Relaxed structures from a DFT study of interstitial H in amorphous In-Sn-Zn oxide (In:Sn:Zn = 1:1:1)

They can include metastable forms and reference structures, such as a clean host or a free molecule. Learned potentials proposed many of the starting structures, and made any amorphous part.

A periodic cell (HIn20O90Sn20Zn20, charge +1), relaxed in r2SCAN:
151
Lattice="12.3963 0 0 0 12.3963 0 0 0 12.3963" pbc="T T T"
O 2.748 4.796 0.029
O 7.337 1.298 0.097
Sn 8.91 8.119 0.091
Sn 5.544 8.77 0.247
O 1.644 2.364 0.398
O 7.616 9.612 0.524
O 9.116 6.215 0.56
O 0.535 7.411 0.562
O 6.639 4.292 0.673
O 11.851 5.047 0.713
O 5.146 10.63 0.674
O 4.362 1.807 0.767
Zn 9.987 4.421 0.924
In 7.851 11.671 0.973
O 12.115 10.222 1.146
Zn 6.104 2.544 1.226
Sn 1.172 4.17 1.366
In 2.493 7.684 1.434
O 3.009 11.91 1.355
O 9.576 2.439 1.484
In 7.387 5.791 1.748
Zn 1.372 10.971 1.705
O 9.923 11.882 1.708
O 4.604 7.848 1.822
Zn 11.656 6.846 1.966
O 9.951 8.336 1.953
In 11.242 1.359 2.223
In 2.791 1.409 2.256
O 1.874 5.885 2.346
O 0.828 0.325 2.627
O 12.276 3.163 2.59
O 2.245 9.412 2.627
In 4.548 11.101 2.636
O 6.533 12.016 2.555
O 2.634 3.416 2.651
In 10.64 10.192 2.727
O 8.897 4.772 2.919
O 7.033 7.464 2.889
Zn 8.419 2.918 2.996
O 6.411 2.727 3.188
O 5.009 5.399 3.533
Zn 8.696 8.191 3.556
Sn 5.187 7.467 3.699
O 4.253 0.587 3.764
Sn 2.983 5.037 3.828
O 11.572 6.525 3.792
O 8.963 10.071 4.024
Sn 6.455 0.866 4.104
O 4.757 9.61 4.105
O 8.457 1.403 4.222
O 3.21 7.218 4.294
O 11.874 10.604 4.313
O 11.185 0.981 4.352
Zn 0.333 3.24 4.427
In 10.028 5.467 4.595
Sn 2.573 9.141 4.63
Sn 0.571 12.328 4.596
In 5.754 3.963 5.003
O 1.325 4.853 5.001
O 2.223 11.096 5.009
O 8.861 7.104 5.137
O 1.419 1.713 5.194
O 10.643 3.537 5.247
O 3.689 3.682 5.25
Zn 0.466 6.598 5.39
O 0.811 8.519 5.425
Zn 3.554 1.596 5.479
O 6.875 11.771 5.547
Sn 9.803 1.621 5.715
O 5.656 1.877 5.685
O 5.58 7.37 5.655
Sn 8.714 10.589 5.906
O 7.207 5.004 6.057
In 5.51 10.151 6.121
Sn 12.052 9.943 6.258
O 7.365 9.224 6.425
Sn 7.402 7.108 6.503
O 3.613 9.278 6.527
O 0.119 11.917 6.534
O 11.428 5.948 6.639
Zn 2.54 4.617 6.757
O 10.22 9.576 6.837
O 9.384 12.256 6.787
O 8.28 2.249 6.937
Zn 11.723 3.981 6.903
O 2.012 6.58 7.09
Zn 2.603 10.936 7.096
O 2.933 0.543 7.167
In 6.591 0.966 7.345
In 0.965 1.393 7.343
O 11.225 1.88 7.265
In 4.098 7.177 7.322
O 4.404 5.038 7.508
O 1.126 3.522 7.611
In 8.255 4.16 7.676
O 0.94 9.81 7.85
O 5.416 11.469 7.842
O 8.62 6.4 7.967
O 6.155 7.485 8.132
H 10.845 2.01 8.157
O 10.252 4.173 8.275
O 5.118 2.106 8.445
Sn 10.538 6.213 8.425
In 1.213 7.768 8.678
O 11.331 8.026 8.762
O 8.457 10.419 8.965
In 9.462 12.365 9.016
In 3.85 0.484 9.07
Sn 5.079 4.047 9.116
O 0.64 0.591 9.227
O 3.311 7.763 9.207
O 7.406 0.496 9.258
O 7.096 4.256 9.347
O 2.847 10.982 9.337
Zn 1.293 4.243 9.414
Sn 9.953 9.247 9.53
In 6.49 10.894 9.574
Sn 0.785 10.99 9.6
O 11.082 10.958 9.588
O 3.193 4.081 9.936
O 10.052 1.695 9.953
O 1.216 6.115 10.083
Sn 6.6 7.322 10.051
Zn 10.635 3.713 10.19
O 10.798 5.746 10.325
O 5.253 5.851 10.329
Zn 3.342 9.347 10.312
O 8.536 7.924 10.352
O 0.129 3.215 10.537
O 1.081 9.167 10.456
O 5.704 9.152 10.515
O 5.182 12.21 10.648
O 2.802 1.353 10.742
Zn 6.393 1.384 10.702
In 3.233 6.247 10.815
O 5.398 3.046 10.974
Sn 0.704 1.412 11.161
Zn 7.264 4.195 11.289
Zn 12.258 6.072 11.494
O 0.671 11.769 11.519
O 9.102 12.024 11.537
O 9.174 3.661 11.563
O 10.441 9.196 11.561
Sn 3.482 3.008 11.741
Sn 9.345 1.682 11.915
O 3.547 8.141 11.936
Zn 0.038 8.963 12.036
O 6.763 7.233 12.183
In 11.011 11.423 12.162
Zn 4.159 12.255 12.243
O 11.377 1.203 12.391

A periodic cell (HIn20O90Sn20Zn20, charge +1), relaxed in HSE06:
151
Lattice="12.3963 0 0 0 12.3963 0 0 0 12.3963" pbc="T T T"
O 2.747 4.776 0.016
O 7.353 1.298 0.084
Sn 8.898 8.137 0.109
Sn 5.528 8.769 0.249
O 1.647 2.361 0.384
O 7.617 9.624 0.542
O 9.11 6.239 0.56
O 0.547 7.418 0.566
O 6.659 4.297 0.677
O 11.875 5.041 0.717
O 5.136 10.613 0.693
O 4.355 1.806 0.751
Zn 9.996 4.425 0.904
In 7.884 11.675 0.99
O 12.121 10.242 1.149
Zn 6.102 2.549 1.214
Sn 1.19 4.157 1.36
In 2.501 7.673 1.444
O 3.026 11.904 1.386
O 9.594 2.425 1.478
In 7.404 5.793 1.743
O 9.94 11.886 1.726
O 4.604 7.856 1.829
Zn 1.384 10.96 1.763
Zn 11.678 6.836 1.972
O 9.943 8.351 1.961
In 2.803 1.404 2.249
In 11.257 1.365 2.224
O 1.901 5.864 2.332
O 6.55 12.04 2.547
O 0.84 0.334 2.643
O 12.299 3.156 2.581
O 2.224 9.378 2.64
In 4.582 11.117 2.649
O 2.639 3.404 2.652
In 10.642 10.193 2.73
O 8.906 4.769 2.904
O 7.02 7.438 2.899
Zn 8.429 2.911 2.98
O 6.421 2.721 3.187
O 4.994 5.4 3.544
Zn 8.678 8.197 3.565
Sn 5.178 7.461 3.701
O 4.272 0.593 3.76
Sn 2.987 5.027 3.824
O 11.571 6.508 3.797
O 8.966 10.074 4.021
Sn 6.47 0.87 4.109
O 4.756 9.617 4.099
O 8.46 1.413 4.232
O 3.212 7.225 4.287
O 11.877 10.621 4.301
O 11.188 0.998 4.355
Zn 0.35 3.24 4.42
In 10.025 5.46 4.575
Sn 2.579 9.141 4.632
Sn 0.567 12.338 4.601
In 5.754 3.954 4.986
O 1.342 4.859 4.995
O 2.207 11.087 5.005
O 8.837 7.068 5.128
O 1.415 1.709 5.203
O 3.699 3.688 5.25
O 10.632 3.548 5.253
Zn 0.462 6.603 5.401
O 0.814 8.533 5.412
Zn 3.559 1.597 5.482
O 6.877 11.764 5.528
Sn 9.801 1.624 5.718
O 5.67 1.876 5.681
O 5.579 7.377 5.654
Sn 8.717 10.591 5.893
O 7.167 4.999 6.074
In 5.522 10.147 6.111
Sn 12.061 9.952 6.238
O 7.374 9.224 6.408
Sn 7.393 7.104 6.502
O 3.626 9.287 6.513
O 0.128 11.915 6.529
O 11.445 5.955 6.678
Zn 2.533 4.631 6.759
O 10.233 9.591 6.778
O 9.37 12.256 6.784
O 8.276 2.249 6.931
Zn 11.704 3.986 6.919
O 2.02 6.605 7.095
Zn 2.597 10.936 7.092
O 2.927 0.551 7.174
In 6.585 0.975 7.349
In 0.964 1.398 7.344
O 11.222 1.882 7.255
In 4.101 7.184 7.335
O 4.385 5.051 7.54
O 1.12 3.522 7.61
In 8.235 4.156 7.668
O 0.916 9.801 7.848
O 5.426 11.467 7.824
O 8.61 6.393 7.954
H 10.841 1.985 8.145
O 6.16 7.498 8.136
O 10.219 4.181 8.269
Sn 10.516 6.217 8.428
O 5.112 2.102 8.454
In 1.208 7.768 8.68
O 11.286 8.03 8.776
O 8.457 10.408 8.998
In 9.449 12.347 9.014
In 3.837 0.485 9.072
Sn 5.078 4.044 9.119
O 7.399 0.479 9.249
O 0.626 0.587 9.215
O 3.306 7.766 9.209
O 7.084 4.219 9.337
O 2.82 10.991 9.327
Zn 1.3 4.238 9.42
Sn 9.943 9.245 9.579
In 6.477 10.898 9.555
O 11.069 10.948 9.584
Sn 0.762 10.992 9.582
O 3.204 4.091 9.941
O 10.032 1.667 9.956
O 1.237 6.122 10.083
Sn 6.588 7.356 10.057
Zn 10.628 3.699 10.17
O 10.825 5.73 10.303
O 5.27 5.865 10.319
Zn 3.292 9.345 10.318
O 8.525 7.922 10.372
O 1.067 9.178 10.448
O 0.125 3.197 10.521
O 5.712 9.171 10.523
O 5.164 12.205 10.636
O 2.781 1.378 10.713
Zn 6.385 1.376 10.698
In 3.248 6.243 10.806
O 5.387 3.046 10.975
Sn 0.702 1.409 11.147
Zn 7.271 4.189 11.284
Zn 12.274 6.062 11.491
O 0.654 11.777 11.49
O 9.184 3.646 11.563
O 10.431 9.196 11.584
O 9.123 12.023 11.573
Sn 3.476 3 11.729
Sn 9.356 1.675 11.918
O 3.549 8.127 11.942
Zn 0.043 8.974 12.05
O 6.75 7.258 12.183
In 11.027 11.441 12.182
Zn 4.185 12.243 12.265
O 11.387 1.206 12.391

A periodic cell (HIn20O90Sn20Zn20, charge -1), relaxed in r2SCAN:
151
Lattice="12.3963 0 0 0 12.3963 0 0 0 12.3963" pbc="T T T"
O 7.298 1.302 0.019
Sn 5.558 8.737 0.16
O 9.132 6.344 0.306
O 1.632 2.292 0.396
O 6.975 4.352 0.486
O 0.575 7.444 0.572
O 7.596 9.575 0.607
O 4.364 1.785 0.737
O 11.934 5.107 0.733
O 5.164 10.588 0.668
Zn 6.146 2.685 0.943
In 7.817 11.66 1.01
O 12.157 10.22 1.211
Sn 1.204 4.131 1.327
Zn 10.353 4.101 1.298
In 2.537 7.661 1.417
O 3.058 11.867 1.357
O 9.521 2.189 1.587
In 7.56 5.83 1.69
Zn 1.412 10.938 1.735
O 4.65 7.791 1.802
O 9.911 11.774 1.751
Zn 11.625 6.906 1.934
O 9.943 8.293 1.954
In 11.252 1.192 2.199
In 2.861 1.369 2.25
O 1.953 5.832 2.289
O 12.133 3.161 2.462
O 0.894 0.313 2.63
O 2.298 9.377 2.628
In 4.588 11.041 2.639
O 6.542 11.953 2.633
O 2.534 3.34 2.707
O 9.082 4.742 2.806
In 10.662 10.118 2.759
O 6.402 2.631 2.879
Zn 8.312 2.945 2.923
O 7.044 7.386 2.899
Zn 8.65 8.22 3.588
O 4.984 5.261 3.656
Sn 5.198 7.351 3.693
O 4.245 0.573 3.816
Sn 2.951 4.982 3.832
O 11.537 6.557 3.765
Sn 6.388 1 4.048
O 4.752 9.53 4.1
O 9.038 10.037 4.114
O 11.194 0.909 4.29
O 8.38 1.544 4.287
Zn 0.23 3.194 4.348
O 3.211 7.161 4.27
O 11.987 10.543 4.263
In 10.056 5.439 4.621
Sn 2.592 9.079 4.625
Sn 0.603 12.312 4.593
O 1.218 4.838 4.901
O 2.255 11.042 5.018
O 8.775 6.973 5.061
O 1.36 1.723 5.177
O 10.68 3.502 5.168
O 3.522 3.687 5.367
Zn 0.379 6.551 5.361
O 0.83 8.435 5.41
Zn 3.502 1.627 5.54
In 5.55 4.281 5.591
O 5.575 6.986 5.643
O 6.794 11.864 5.567
Sn 9.825 1.618 5.662
O 5.668 2.072 5.659
O 7.177 9.122 5.984
Sn 8.59 10.539 5.995
In 5.417 10.237 6.069
Sn 12.074 9.893 6.188
O 7.37 5.018 6.441
Sn 7.434 7.131 6.536
O 3.612 9.198 6.51
O 0.133 11.846 6.51
O 11.367 5.857 6.635
O 9.501 12.189 6.556
Zn 2.299 4.581 6.696
O 10.244 9.499 6.755
Zn 11.517 3.819 6.99
O 8.333 2.116 7.091
O 2.065 6.483 7.116
Zn 2.556 10.907 7.095
O 2.814 0.554 7.155
In 6.533 0.943 7.293
In 0.798 1.372 7.344
O 11.1 1.79 7.256
In 4.137 7.119 7.345
O 4.595 4.929 7.46
O 0.984 3.502 7.636
O 0.916 9.73 7.793
O 5.31 11.454 7.815
O 8.937 7.406 7.909
In 8.103 3.95 8.082
O 6.169 7.552 8.103
O 8.238 10.372 8.234
O 10.093 4.247 8.298
O 4.995 2.007 8.381
Sn 10.471 6.241 8.431
In 9.675 0.368 8.611
In 1.201 7.71 8.692
O 11.413 7.991 8.785
Sn 9.77 9.223 8.891
In 3.796 0.391 9.043
H 6.81 3.354 9.13
O 7.473 0.398 9.173
O 0.51 0.512 9.221
Sn 5.01 3.925 9.163
O 3.3 7.729 9.175
O 2.75 10.94 9.256
O 10.887 10.939 9.285
Zn 1.236 4.232 9.42
In 6.548 10.829 9.465
Sn 0.64 10.893 9.524
O 7.941 5.554 9.691
O 3.122 3.951 9.872
O 9.817 1.833 10.016
Sn 6.746 7.175 9.984
O 5.2 5.761 10.141
O 1.266 6.076 10.123
Zn 10.738 3.653 10.191
Zn 3.426 9.343 10.218
O 10.914 5.681 10.275
O 8.452 8.423 10.327
O 1.105 9.13 10.417
O 5.651 9.153 10.442
O 0.18 3.11 10.55
Zn 6.443 1.312 10.614
O 5.195 12.151 10.588
O 2.744 1.203 10.75
In 3.274 6.213 10.804
O 5.332 2.926 10.942
Sn 0.672 1.287 11.163
O 0.549 11.636 11.45
Zn 8.249 4.932 11.468
Zn 12.266 6.137 11.509
O 10.576 9.268 11.572
O 9.03 11.992 11.629
Sn 3.423 2.891 11.687
O 9.635 3.648 11.848
O 3.555 8.098 11.909
Sn 9.303 1.653 11.967
Zn 0.089 8.998 12.028
O 6.709 7.199 12.062
In 10.918 11.318 12.177
Zn 4.234 12.218 12.23
O 11.361 1.11 12.38
O 2.783 4.701 12.388
Sn 9.009 8.296 12.367

A periodic cell (HIn20O90Sn20Zn20, charge -1), relaxed in HSE06:
151
Lattice="12.3963 0 0 0 12.3963 0 0 0 12.3963" pbc="T T T"
Sn 5.541 8.73 0.146
O 9.122 6.383 0.308
O 1.638 2.289 0.385
O 6.976 4.378 0.508
O 0.581 7.448 0.579
O 7.594 9.591 0.598
O 4.36 1.783 0.719
O 11.966 5.091 0.732
O 5.138 10.561 0.671
Zn 6.157 2.688 0.927
In 7.852 11.664 1.026
O 12.167 10.238 1.229
Sn 1.227 4.116 1.323
Zn 10.384 4.078 1.294
In 2.544 7.651 1.426
O 3.074 11.865 1.386
O 9.545 2.178 1.582
In 7.598 5.833 1.706
O 4.653 7.791 1.805
Zn 1.426 10.931 1.792
O 9.925 11.775 1.776
Zn 11.62 6.917 1.93
O 9.935 8.311 1.965
In 11.269 1.19 2.205
In 2.877 1.366 2.244
O 1.992 5.81 2.273
O 12.153 3.152 2.454
O 2.275 9.342 2.643
In 4.621 11.052 2.638
O 6.556 11.967 2.618
O 0.903 0.319 2.655
O 2.543 3.328 2.709
O 9.099 4.733 2.802
In 10.662 10.118 2.77
O 6.419 2.61 2.864
Zn 8.326 2.929 2.914
O 7.033 7.36 2.914
Zn 8.635 8.224 3.599
O 4.97 5.26 3.702
Sn 5.186 7.344 3.693
O 4.26 0.576 3.809
Sn 2.951 4.97 3.833
O 11.524 6.543 3.759
Sn 6.391 1.004 4.046
O 4.744 9.546 4.089
O 9.041 10.038 4.13
O 11.189 0.922 4.297
O 8.378 1.544 4.296
Zn 0.222 3.192 4.348
O 3.209 7.168 4.262
O 11.97 10.557 4.276
In 10.053 5.436 4.617
Sn 2.595 9.081 4.629
Sn 0.588 12.318 4.606
O 1.218 4.849 4.884
O 2.225 11.033 5.022
O 8.762 6.954 5.062
O 1.341 1.717 5.194
O 10.666 3.506 5.173
Zn 0.36 6.561 5.35
O 3.504 3.692 5.38
O 0.83 8.447 5.407
Zn 3.491 1.627 5.543
In 5.527 4.266 5.614
O 5.567 7.037 5.645
O 6.784 11.869 5.557
Sn 9.813 1.62 5.668
O 5.668 2.075 5.651
O 7.185 9.131 5.99
Sn 8.593 10.541 6.001
In 5.425 10.233 6.054
Sn 12.083 9.899 6.188
O 7.333 5.034 6.443
Sn 7.425 7.136 6.531
O 3.62 9.209 6.496
O 0.125 11.846 6.513
O 11.363 5.855 6.643
O 9.462 12.203 6.569
Zn 2.253 4.592 6.684
O 10.254 9.517 6.749
Zn 11.489 3.813 7.001
O 8.313 2.142 7.072
O 2.074 6.493 7.13
Zn 2.554 10.909 7.097
O 2.804 0.566 7.166
In 6.54 0.946 7.285
O 11.085 1.78 7.253
In 4.139 7.118 7.349
In 0.785 1.372 7.351
O 4.608 4.931 7.468
O 0.962 3.499 7.638
O 0.906 9.729 7.796
O 5.31 11.452 7.795
O 8.94 7.398 7.894
In 8.079 3.969 8.064
O 6.175 7.543 8.105
O 8.231 10.351 8.227
O 10.06 4.26 8.294
O 5.014 2.001 8.39
Sn 10.468 6.24 8.426
In 9.68 0.354 8.618
In 1.203 7.714 8.703
O 11.402 7.986 8.78
Sn 9.765 9.215 8.866
In 3.794 0.394 9.04
H 6.814 3.364 9.137
O 7.479 0.381 9.153
O 0.504 0.501 9.217
Sn 5.008 3.925 9.164
O 3.299 7.732 9.169
O 2.739 10.948 9.252
O 10.876 10.924 9.266
Zn 1.241 4.221 9.43
In 6.534 10.832 9.435
Sn 0.629 10.89 9.518
O 7.933 5.56 9.699
O 3.128 3.938 9.864
O 9.822 1.806 10.024
Sn 6.753 7.176 9.979
O 5.196 5.763 10.128
O 1.291 6.078 10.123
Zn 10.729 3.642 10.182
O 10.952 5.664 10.243
Zn 3.44 9.346 10.198
O 8.473 8.418 10.319
O 1.09 9.137 10.41
O 5.652 9.169 10.433
O 0.175 3.086 10.534
Zn 6.445 1.307 10.601
O 5.19 12.151 10.574
O 2.732 1.21 10.734
In 3.286 6.213 10.8
O 5.326 2.93 10.935
Sn 0.672 1.28 11.157
O 0.53 11.638 11.431
Zn 8.246 4.94 11.482
Zn 12.286 6.12 11.506
O 10.576 9.288 11.614
Sn 3.422 2.881 11.671
O 9.057 12.001 11.668
O 9.633 3.642 11.846
O 3.558 8.078 11.914
Sn 9.321 1.65 11.971
O 6.699 7.222 12.036
Zn 0.094 9.009 12.043
In 10.934 11.325 12.209
Zn 4.25 12.213 12.239
O 11.378 1.109 12.39
O 7.321 1.312 12.395
O 2.782 4.679 12.369
Sn 9.003 8.323 12.361

A periodic cell (HIn20O90Sn20Zn20, charge +1), relaxed in r2SCAN:
151
Lattice="12.3963 0 0 0 12.3963 0 0 0 12.3963" pbc="T T T"
O 11.353 1.238 0.01
O 2.786 4.783 0.025
Sn 8.918 8.111 0.057
O 7.297 1.212 0.214
Sn 5.547 8.798 0.214
O 7.598 9.636 0.335
O 1.66 2.326 0.39
O 9.087 6.178 0.472
O 0.582 7.424 0.535
O 6.723 4.245 0.68
O 11.894 5.041 0.722
O 5.235 10.677 0.717
O 4.372 1.796 0.775
Zn 10.01 4.498 1.018
In 7.675 11.593 1.014
O 12.055 10.267 1.127
Zn 6.074 2.564 1.297
Sn 1.225 4.13 1.322
O 3.008 11.888 1.343
In 2.533 7.706 1.401
O 9.61 2.528 1.598
O 9.769 11.886 1.554
In 7.382 5.818 1.716
Zn 1.346 10.965 1.673
O 4.615 7.882 1.806
O 9.775 8.454 1.911
Zn 12.058 6.665 2.084
In 11.321 1.415 2.218
In 2.789 1.403 2.265
O 1.82 5.901 2.319
O 0.835 0.32 2.589
O 12.345 3.192 2.597
O 2.707 3.44 2.595
O 2.224 9.41 2.601
In 10.56 10.257 2.686
In 4.513 11.118 2.672
O 6.508 11.972 2.674
O 8.917 4.845 2.911
O 7.012 7.471 2.879
Zn 8.45 3 3.139
O 6.429 2.754 3.23
O 4.986 5.406 3.515
Zn 8.668 8.224 3.546
Sn 5.175 7.471 3.691
O 4.233 0.62 3.76
Sn 2.962 5.041 3.814
O 11.583 6.616 3.845
O 8.935 10.112 4.042
O 4.737 9.604 4.111
Sn 6.474 0.891 4.151
O 11.166 0.929 4.276
O 8.47 1.421 4.262
O 3.19 7.219 4.259
O 11.85 10.577 4.27
Zn 0.278 3.257 4.474
In 10.043 5.525 4.618
Sn 2.559 9.14 4.61
Sn 0.556 12.309 4.561
O 2.234 11.102 4.941
In 5.724 3.984 5.024
O 1.317 4.861 4.981
O 1.42 1.699 5.126
O 10.62 3.564 5.144
O 8.848 7.146 5.131
O 3.666 3.689 5.24
O 0.811 8.518 5.425
Zn 3.527 1.594 5.467
Zn 0.482 6.587 5.476
O 5.56 7.353 5.647
O 6.861 11.793 5.596
Sn 9.863 1.612 5.742
O 5.633 1.894 5.704
Sn 8.691 10.595 5.93
O 7.206 5.013 6.042
In 5.482 10.175 6.136
Sn 12.023 9.921 6.234
O 7.332 9.23 6.426
Sn 7.39 7.114 6.497
O 3.589 9.287 6.52
O 0.142 11.867 6.499
Zn 2.536 4.602 6.749
O 11.413 5.888 6.655
O 9.398 12.241 6.794
O 8.28 2.245 6.93
Zn 11.651 3.888 6.942
O 10.2 9.555 6.865
Zn 2.544 10.951 7.048
O 2.911 0.536 7.14
O 11.297 1.924 7.121
O 1.999 6.578 7.085
In 0.921 1.397 7.292
In 4.088 7.176 7.308
In 6.592 0.986 7.359
O 4.406 5.035 7.499
O 1.148 3.528 7.615
In 8.249 4.152 7.659
O 0.924 9.792 7.84
O 8.622 6.403 7.946
O 5.406 11.486 7.864
O 6.143 7.473 8.126
O 10.215 4.17 8.329
Sn 10.527 6.183 8.446
O 5.1 2.106 8.45
H 10.845 1.883 8.734
In 1.208 7.77 8.686
O 11.339 7.988 8.763
In 3.832 0.469 9.048
O 8.444 10.42 8.957
In 9.46 12.364 9.015
Sn 5.084 4.044 9.108
O 0.742 0.579 9.199
O 3.307 7.748 9.196
O 7.418 0.534 9.27
O 7.096 4.282 9.337
O 2.85 10.966 9.334
Zn 1.31 4.24 9.396
Sn 9.954 9.238 9.469
O 10.453 1.659 9.621
In 6.494 10.902 9.577
O 11.095 10.935 9.551
Sn 0.79 10.978 9.585
O 3.21 4.067 9.942
Sn 6.601 7.311 10.041
O 1.224 6.108 10.084
Zn 10.67 3.704 10.234
O 5.252 5.844 10.333
O 8.54 7.907 10.318
Zn 3.368 9.345 10.277
O 10.789 5.732 10.361
O 5.686 9.148 10.488
O 1.07 9.165 10.468
O 0.176 3.249 10.592
Zn 6.405 1.365 10.735
O 5.189 12.204 10.654
O 2.829 1.326 10.756
In 3.238 6.242 10.802
O 5.432 3.034 10.981
Sn 0.708 1.409 11.122
Zn 7.274 4.162 11.271
O 9.169 12.208 11.317
O 9.162 3.477 11.487
Zn 12.265 6.083 11.495
O 10.425 9.214 11.517
O 0.63 11.788 11.5
Sn 3.509 2.986 11.732
O 3.568 8.159 11.914
Zn -0.001 8.972 12.045
In 10.963 11.428 12.086
Sn 9.292 1.643 12.187
O 6.753 7.235 12.18
Zn 4.152 12.259 12.24

A periodic cell (HIn20O90Sn20Zn20, charge +1), relaxed in HSE06:
151
Lattice="12.3963 0 0 0 12.3963 0 0 0 12.3963" pbc="T T T"
O 11.367 1.235 0.03
O 2.798 4.761 0.013
Sn 8.895 8.133 0.073
O 7.316 1.187 0.217
Sn 5.534 8.8 0.217
O 7.578 9.65 0.331
O 1.669 2.323 0.383
O 9.09 6.208 0.479
O 0.601 7.43 0.54
O 6.752 4.247 0.684
O 11.926 5.028 0.72
O 5.225 10.663 0.743
O 4.374 1.799 0.767
Zn 10.018 4.504 0.985
In 7.665 11.583 1.046
O 12.052 10.291 1.134
Zn 6.076 2.571 1.294
Sn 1.258 4.121 1.313
In 2.544 7.707 1.407
O 3.017 11.888 1.367
O 9.738 11.867 1.532
O 9.638 2.518 1.607
In 7.404 5.819 1.713
Zn 1.349 10.962 1.726
O 4.614 7.893 1.813
O 9.728 8.495 1.916
Zn 12.111 6.626 2.093
In 11.371 1.452 2.219
In 2.809 1.404 2.264
O 1.849 5.889 2.307
O 0.854 0.34 2.608
O 12.383 3.212 2.598
O 2.721 3.435 2.597
O 2.215 9.39 2.611
In 10.545 10.27 2.685
In 4.52 11.13 2.692
O 6.499 11.988 2.686
O 8.925 4.843 2.899
O 6.994 7.443 2.888
Zn 8.464 2.994 3.132
O 6.44 2.745 3.236
O 4.969 5.408 3.53
Zn 8.635 8.241 3.56
Sn 5.164 7.466 3.695
O 4.233 0.629 3.761
Sn 2.966 5.034 3.815
O 11.588 6.601 3.843
O 8.927 10.127 4.042
O 4.734 9.611 4.11
Sn 6.487 0.894 4.165
O 11.171 0.952 4.265
O 8.473 1.422 4.27
O 3.19 7.229 4.251
O 11.843 10.605 4.256
Zn 0.29 3.264 4.48
In 10.043 5.529 4.596
Sn 2.565 9.143 4.612
Sn 0.551 12.324 4.567
O 2.216 11.096 4.934
In 5.722 3.974 5.007
O 1.334 4.873 4.979
O 1.414 1.698 5.141
O 10.612 3.58 5.143
O 8.818 7.113 5.121
O 3.675 3.7 5.246
O 0.811 8.538 5.405
Zn 3.526 1.595 5.473
Zn 0.477 6.598 5.484
O 5.557 7.364 5.649
O 6.857 11.792 5.595
Sn 9.861 1.614 5.739
O 5.642 1.893 5.702
Sn 8.695 10.598 5.926
O 7.159 5.011 6.063
In 5.492 10.169 6.132
Sn 12.031 9.933 6.21
O 7.339 9.231 6.412
Sn 7.378 7.11 6.499
O 3.598 9.299 6.508
O 0.152 11.865 6.492
O 11.422 5.901 6.683
Zn 2.528 4.619 6.756
O 10.214 9.565 6.801
O 9.388 12.242 6.789
O 8.273 2.246 6.913
Zn 11.637 3.899 6.948
Zn 2.533 10.953 7.042
O 11.307 1.928 7.085
O 2.004 6.608 7.09
O 2.904 0.542 7.152
In 0.92 1.404 7.298
In 4.09 7.182 7.323
In 6.589 0.99 7.362
O 4.382 5.049 7.54
O 1.142 3.531 7.62
In 8.228 4.147 7.647
O 0.902 9.783 7.836
O 8.607 6.398 7.938
O 5.41 11.479 7.855
O 6.146 7.489 8.132
O 10.182 4.179 8.308
Sn 10.504 6.184 8.444
O 5.097 2.096 8.46
H 10.836 1.865 8.669
In 1.201 7.77 8.692
O 11.296 7.986 8.778
In 3.826 0.46 9.05
O 8.448 10.404 8.981
In 9.455 12.349 9.02
Sn 5.085 4.034 9.111
O 0.735 0.572 9.193
O 3.302 7.749 9.201
O 7.413 0.511 9.259
O 7.087 4.237 9.327
O 2.825 10.97 9.332
Zn 1.319 4.228 9.41
Sn 9.946 9.233 9.518
O 11.086 10.916 9.543
O 10.441 1.658 9.553
In 6.487 10.9 9.559
Sn 0.769 10.975 9.569
O 3.227 4.064 9.952
Sn 6.588 7.341 10.048
O 1.25 6.11 10.086
Zn 10.661 3.667 10.199
O 10.82 5.698 10.331
O 5.272 5.852 10.325
O 8.527 7.905 10.338
Zn 3.325 9.341 10.283
O 1.054 9.173 10.462
O 5.691 9.161 10.496
O 0.176 3.218 10.581
O 5.18 12.192 10.647
O 2.821 1.337 10.741
Zn 6.403 1.346 10.732
In 3.258 6.236 10.794
O 5.432 3.024 10.985
Sn 0.718 1.398 11.117
Zn 7.286 4.144 11.266
O 9.215 12.238 11.295
O 9.178 3.444 11.499
Zn 12.28 6.067 11.487
O 10.412 9.216 11.541
O 0.608 11.79 11.475
Sn 3.513 2.974 11.722
O 3.575 8.148 11.919
Zn 0.003 8.981 12.066
In 10.966 11.438 12.098
Sn 9.304 1.625 12.222
O 6.742 7.256 12.183
Zn 4.174 12.247 12.261
